DFT results

gaseous Hf(NHtBu)(OMe)3⁻, doublet, anion of: (tert-butylamido)trimethoxohafnium by ωB97X-D3(BJ) (remark: the ion is at best metastable) -> largest oxygen–hafnium–oxygen bond angle 158 deg